At the r2SCAN+rVV10 on rev-vdW-DF2 geometries level, one Cr atom on free-standing monolayer 1H-NbS2 with two S vacancies, one in each face and as close as they can be (remark: this method missed its lab check; noisy, as this method makes the sheet falsely magnetic) shows an energy at the top of the pass-through barrier, relative to the atom far from the sheet of -0.87 eV and a saddle-point energy for permeation through the sheet, relative to an adatom on the pristine sheet of 2.53 eV.
According to B3LYP-D4/C-PCM, the aqueous cleavage of the Si-Ge bond of SiH2(OH)-Ge(SiH3)3 (a cluster model of SiGe) by HF (3 further explicit waters, etchant at 1 mol/L, associative path) (remark: this method missed its lab check; ωB97M-V's barriers for Ge and SiGe are far above those from measured etch rates) has a free energy rise between the two structures that determine the ωB97M-V barrier (25 °C) of 66.8 kJ/mol.
According to r2SCAN+rVV10, acetylacetone (enol) adsorbed on hydroxylated wurtzite ZnO(10-10), with 3.0 terminal OH, 3.0 bridging OH and 3.0 H2O per nm² (coverage 0.75 × 10¹⁴ cm⁻², molecular state) (remark: at best metastable, as a reacted form is lower in r2SCAN+rVV10) has a net Bader charge of the adsorbate of 0.01 e and a vacuum level shift upon adsorption of -0.49 eV.
According to DD-r2SCAN, a native carbon interstitial (Cᵢ) in 4H-silicon carbide (most stable configuration of each charge state) (remark: not checked against measurements) has a relaxation volume at charge +1, Fermi level at the top of the valence band of 11.8 Å3, a relaxation volume (charge state +1, electron reservoir at the CBM) of 12.3 Å3, a gradient of formation energy against tensile biaxial strain, (001) plane, charge +1, p-type limit (E_F at VBM) of -361 meV/%, a minimum ∂E_form/∂ε over orientations, uniaxial tension along [100] with lateral relaxation, charge state +1, Fermi level at E_v of -219 meV/% and an upper limit over orientations of the formation energy vs. tensile strain slope, uniaxial stress along [100], charge +1, Fermi energy at the valence band edge of -76 meV/%.
According to HSE06, the tetragonal polymorph of Hf₀.₅Zr₀.₅O₂ (P42/nmc) with germanium replacing 3.12% of the host cations (fully relaxed, single Zr₁₆Hf₁₅GeO₆₄ SQS) (remark: not checked against measurements) has a theoretical energy band gap (counting any defect levels) of 5.96 eV.
At the ωB97M-V//ωB97X-D3(BJ) level, dissociative electron capture by gaseous SnCl(OH)₂ to form the SnCl(OH)⁻ anion and neutral OH (remark: not checked against measurements) shows a thermochemical threshold E_th(0 K) of 0.69 eV.
At the RPBE//rev-vdW-DF2 level, the decomposition of adsorbed CHCHCHCH to adsorbed CHCHCCH and adsorbed H on the silicon-terminated (101̄1) face of hexagonal MoSi₂ (remark: not checked against measurements) shows a surface reaction energy ΔE, each adsorbate in its own cell of -0.29 eV.
According to r2SCAN+rVV10, a metal-ferroelectric-metal stack of (001)-oriented Pca2_1 Hf₀.₅Zr₀.₅O₂ and Si-terminated CoSi₂(001) at zero bias (16 cation planes thick, ordered alloy, fluorite-type CoSi2 strained to fit the film, abrupt single-domain model, polarization counted from cubic fluorite, planes counted from the interface that the polarization points away from) (remark: not checked against measurements; the electrode is strained by up to 5.1%) has an average cation charge from Bader analysis in cation layer 1 of 2.58 e, an average cation charge from Bader analysis in cation layer 2 of 2.67 e, an average cation charge from Bader analysis in cation layer 3 of 2.67 e, an average cation charge from Bader analysis in cation layer 4 of 2.67 e, an average cation charge from Bader analysis in cation layer 5 of 2.67 e and an average cation charge from Bader analysis in cation layer 6 of 2.67 e.
According to scalar-relativistic r2SCAN, the Ar–Se pair (neutral atoms, isolated) (lowest electronic state found, positive when Se carries the partial positive charge) has a dipole moment function μ(R) at R = 0.5 Å of -0.24 D, a dipole moment function μ(R) at R = 0.6 Å of -0.69 D, a dipole moment function μ(R) at R = 0.7 Å of -0.61 D, a dipole moment function μ(R) at R = 0.8 Å of -2.29 D, a dipole moment function μ(R) at R = 0.9 Å of -2.38 D and a dipole moment function μ(R) at R = 1 Å of -2.58 D.
According to ωB97M-V//PBE0-D3(BJ), gaseous Mn(tfac)2 (tfac: trifluoroacetylacetonato) has an energy of the quartet relative to the sextet of 101.8 kJ/mol.
At the BEEF-vdW on rescaled rev-vdW-DF2 geometries level, Sb in place of one Ir atom 4.4 Å below the Ir(111) surface (remark: the same calculation in rev-vdW-DF2 missed its lab check on pure metals) shows a reaction energy of Sb-for-Ir substitution by SbH₃ gas, with 3/2 H₂(g) and solid Ir as by-products of -0.16 eV.
At the r2SCAN+rVV10 level, the AlN(101̄0) surface carrying 19.4 adsorbed hydrogen atoms per nm², with no adsorbates beforehand (0.93 nm^2 surface supercell) (remark: a rebuilt layer, which a real surface needn't reach; from a provisional projection) shows an ICOHP before modification, averaged over the intact back bonds between N and lifted surface Al bound to 3 added H of -7.38 eV and an average ICOHP(Al–N) after modification over the back bonds that remain intact for a lifted surface Al bound to 3 added H of -5.66 eV.
At the harmonic transition-state theory on rev-vdW-DF2 level, the reaction AlH* → Al* + H* on Al-terminated Al3Ta(110) (remark: this method missed its lab check on barriers) shows a log10(k_f/s⁻¹) at 200 °C of 12.8, a log10(k_f/s⁻¹) at 300 °C of 12.8, a log10(k_f/s⁻¹) at 400 °C of 12.9 and a log10 of the reverse rate coefficient in s⁻¹ per surface site at 300 °C, for unit coverages of the reacting species of 11.8.
At the ωB97X-D3(BJ) level, gaseous MgCl(OiPr)⁻ (doublet, anion of: chloro(isopropoxo)magnesium) shows a distance between Mg and Cl of 2.325 Å, a distance between Mg and O of 1.868 Å and a chlorine–magnesium–oxygen angle of 117 degrees.
At the ωB97M-V/SMD//B3LYP-D4 with no outer waters level, the [BiF₄(H₂O)]⁻ anion in water (distorted square pyramid, spin multiplicity 1) shows an energy of the highest occupied molecular orbital of -10.223 eV, an ε_LUMO (orbital may be diffuse) of 1.010 eV, a continuum solvation energy of -346.2 kJ/mol and a molecular dipole moment referenced to the center of mass of 12.19 D.
According to LDA, O-doped layered hexagonal AlN, held flat, with O on 12.5% of anion sites and 4.17% of cation sites vacant for compensation (variable-cell relaxation to zero stress, Al₄₆N₄₂O₆ supercell) (remark: not checked against measurements) has an energy referenced to the wurtzite polymorph of 145.5 meV per formula unit.
At the PBEsol level, the band of the Si-H stretch of SiH bonded to three Si (one mode per cell) at the reacting site after the step NH3(g) → NH2* + H* (at two bonded surface atoms (bare Si and bare Si)) on otherwise hydrogen-terminated Si(110) surface (supercell cross-section 1.3 nm²) (remark: the product may have lower forms) shows a ν̃_harm of 2081 1/cm.
According to harmonic transition-state theory on RPBE//rev-vdW-DF2, the reaction Ni(Cp)* → Ni(cyclo[CCHCHCHCH])* + H* on Al/Ni-terminated NiAl(110) precovered with 1.8 Ni(Cp) per nm² (cell cross-section 1.64 nm^2) has a log10(k_f/s⁻¹) at 200 °C of -6.6, a log10(k_f/s⁻¹) at 300 °C of -3.2, a log10(k_f/s⁻¹) at 400 °C of -0.8 and a log10 of the reverse rate coefficient in s⁻¹ per surface site at 300 °C, for unit coverages of the reacting species of 6.3.
At the rev-vdW-DF2 level, adsorbed SiH₃OH on Si-terminated Mo₃Si(110) (remark: this method missed its lab check) shows an adsorption energy (negative values indicate binding) of -1.57 eV and a formation energy taking H₂O(g), SiH₄(g) and H₂(g) as reference states of -2.21 eV.
According to optB86b-vdW on r2SCAN geometries, Ag migration by the vacancy mechanism in TaC (Fm-3m) (on Ta's site, paired with a vacancy of Ta) (remark: not checked against measurements) has a vacancy–solute binding energy, positive for attraction of -0.10 eV.
At the transition-state theory on r2SCAN+rVV10 level, pentakis(dimethylamido)tantalum adsorbed on TiN(111), with a full layer of O in the places of the next N, and H on one O in three (0.93 nm² cell) (remark: not checked against measurements) shows an Arrhenius desorption activation energy of the intact molecule at 250 °C of 1.01 eV, a log10(A_des / s⁻¹) for molecular desorption at 250 °C of 19.1, a lg(k_des/s⁻¹), molecular desorption, T = 150 °C of 7.1, a lg(k_des/s⁻¹), molecular desorption, T = 250 °C of 9.4, a lg(k_des/s⁻¹), molecular desorption, T = 350 °C of 10.9 and a lg(k_des/s⁻¹), molecular desorption, T = 450 °C of 12.0.
At the r2SCAN-D4/SMD//B3LYP-D4 level, the aqueous cleavage of the Ge-O bond of Ge(OH)3-OSiH3 (a cluster model of SiGe's oxide) by HF2⁻ with NH4⁺ (3 further explicit waters, etchant at 1 mol/L, its parts already together, associative path) (remark: this method missed its lab check; the change with temperature is unreliable; the vibrations don't confirm a saddle) shows a base-10 logarithm of the per-bond Eyring rate in s⁻¹ at 80 °C and a pre-associated etchant concentration of 1 mol L⁻¹ of 7.7.
At the r²SCAN level, carbon replacing oxygen (C_O) in alpha-aluminum oxide (charge +3, C1 symmetry, atom: the defect's C, with 2 O and 3 Al as neighbours) shows a single-atom spring constant k_max along the stiffest direction with all other atoms clamped of 33.7 eV/Å², an intermediate principal value of the onsite force-constant tensor Φ_ii (all other atoms clamped) of 24.4 eV/Å² and an on-site force constant along the softest direction (all other atoms fixed) of 14.1 eV/Å².
According to optB86b-vdW, 8 ML MoS₂ in the AbA BcB CaC AbA BcB CaC AbA BcB stacking arrangement (stacking order: bottom → top, anions: uppercase) (remark: not checked against measurements) has an E_VBM − E_vac (top side) of -5.590 eV and a conduction band edge E_c relative to the vacuum level on the upper side of -4.838 eV.